First-principles data

DD-RSH-CAM run on MgBe2N2 (P-3m1) finished: calculated excess of the least direct gap over the band gap by DD-RSH-CAM = 1.05 eV
DD-RSH-CAM with spin-orbit coupling run on NH4In4I5 (P-4) finished: calculated excess of the least direct gap over the band gap by DD-RSH-CAM = 0.25 eV
DD-RSH-CAM with spin-orbit coupling run on Cs2Te2S (Cc) finished: calculated excess of the least direct gap over the band gap by DD-RSH-CAM = 0.04 eV
DD-RSH-CAM with spin-orbit coupling run on LiAl3SiAs2 (P3m1) finished: calculated excess of the least direct gap over the band gap by DD-RSH-CAM = 0.73 eV
DD-RSH-CAM with spin-orbit coupling run on KNaCuAsSe4 (I-4) finished: calculated excess of the least direct gap over the band gap by DD-RSH-CAM = 0.23 eV
DD-RSH-CAM with spin-orbit coupling run on NaCuAl2Te4 (C2) finished: calculated excess of the least direct gap over the band gap by DD-RSH-CAM = 0.00 eV
DD-RSH-CAM with spin-orbit coupling run on Sb2S5 (P2_1/c) finished: calculated excess of the least direct gap over the band gap by DD-RSH-CAM = 0.16 eV
DD-RSH-CAM with spin-orbit coupling run on Ba4Zr3O10 (I4/mmm) finished: calculated excess of the least direct gap over the band gap by DD-RSH-CAM = 0.24 eV
DD-RSH-CAM with spin-orbit coupling run on Ba7Cd2Zn4Hf4O21 (Cmmm) finished: calculated excess of the least direct gap over the band gap by DD-RSH-CAM = 1.00 eV
DD-RSH-CAM with spin-orbit coupling run on LiNb13O33 (C2/m) finished: calculated excess of the least direct gap over the band gap by DD-RSH-CAM = 0.50 eV
DD-RSH-CAM run on Be10O7N2 (P3m1) finished: calculated excess of the least direct gap over the band gap by DD-RSH-CAM = 1.63 eV
DD-RSH-CAM with spin-orbit coupling run on SrMgO2 (Pnma) finished: calculated excess of the least direct gap over the band gap by DD-RSH-CAM = 0.00 eV
DD-RSH-CAM run on Be2Si2C3 (I-4m2) finished: calculated excess of the least direct gap over the band gap by DD-RSH-CAM = 0.92 eV
DD-RSH-CAM with spin-orbit coupling run on ordered Mg0.75Zn0.25O (Pm-3m) finished: calculated excess of the least direct gap over the band gap by DD-RSH-CAM = 0.83 eV
DD-RSH-CAM with spin-orbit coupling run on BaSrGaNbO6 (F-43m) finished: calculated excess of the least direct gap over the band gap by DD-RSH-CAM = 0.00 eV
DD-RSH-CAM run on BeSiN2 (P-42c) finished: calculated excess of the least direct gap over the band gap by DD-RSH-CAM = 0.00 eV
DD-RSH-CAM with spin-orbit coupling run on Ta(AsO3)(TeO3) (P2_1) finished: calculated excess of the least direct gap over the band gap by DD-RSH-CAM = 0.05 eV
DD-RSH-CAM with spin-orbit coupling run on BiCd2BF4 (I-4) finished: calculated excess of the least direct gap over the band gap by DD-RSH-CAM = 0.13 eV
DD-RSH-CAM with spin-orbit coupling run on NaGe2Br5 (C2) finished: calculated excess of the least direct gap over the band gap by DD-RSH-CAM = 0.13 eV
DD-RSH-CAM with spin-orbit coupling run on AgMgBeAlTe4 (I-4) finished: calculated excess of the least direct gap over the band gap by DD-RSH-CAM = 0.00 eV
DD-RSH-CAM run on LiVO3 (Pbcn) finished: calculated excess of the least direct gap over the band gap by DD-RSH-CAM = 0.00 eV
DD-RSH-CAM with spin-orbit coupling run on Al2HfTi2O9 (R-3c) finished: calculated excess of the least direct gap over the band gap by DD-RSH-CAM = 0.02 eV
DD-RSH-CAM with spin-orbit coupling run on Cs2WO4 (C2/m) finished: calculated excess of the least direct gap over the band gap by DD-RSH-CAM = 0.05 eV
DD-RSH-CAM with spin-orbit coupling run on chalcopyrite MgGeP2 finished: calculated excess of the least direct gap over the band gap by DD-RSH-CAM = 0.00 eV
DD-RSH-CAM run on SiC (Pmn21) finished: calculated excess of the least direct gap over the band gap by DD-RSH-CAM = 0.51 eV
DD-RSH-CAM with spin-orbit coupling run on SrB4S7 (Pmn2_1) finished: calculated excess of the least direct gap over the band gap by DD-RSH-CAM = 0.00 eV
DD-RSH-CAM with spin-orbit coupling run on SrGeO3 (P-1) finished: calculated excess of the least direct gap over the band gap by DD-RSH-CAM = 0.00 eV
DD-RSH-CAM with spin-orbit coupling run on RbLaIn4I8 (I-4) finished: calculated excess of the least direct gap over the band gap by DD-RSH-CAM = 0.16 eV
DD-RSH-CAM with spin-orbit coupling run on BiAsO3 (Pc) finished: calculated excess of the least direct gap over the band gap by DD-RSH-CAM = 0.12 eV
DD-RSH-CAM with spin-orbit coupling run on Ca4Sb2S (I-42d) finished: calculated excess of the least direct gap over the band gap by DD-RSH-CAM = 0.00 eV
DD-RSH-CAM with spin-orbit coupling run on CdSnO3 (Pnma) finished: calculated excess of the least direct gap over the band gap by DD-RSH-CAM = 0.00 eV
DD-RSH-CAM with spin-orbit coupling run on ZrSn2O6 (Cmmm) finished: calculated excess of the least direct gap over the band gap by DD-RSH-CAM = 0.00 eV